Simulation summary

CuN3 in I41/a, on the r2SCAN structure by r2SCAN with independent particles and G0W0's gap, at 589 nm -> optical refractive index 2.43
chalcopyrite CuGaS2 in I-42d, based on the r2SCAN crystal structure by r2SCAN with independent particles and G0W0's gap, at long wavelengths -> optical refractive index 2.57, birefringence 0.0160 [measured: refractive index 2.67 (chalcopyrite), size of the birefringence 0.0057 (ne < no)]
ceria (CeO2), based on the r2SCAN crystal structure by r2SCAN with independent particles and G0W0's gap, at long wavelengths -> optical refractive index 2.44, birefringence 0.000 [measured: refractive index 2.2 (fluorite, infrared)]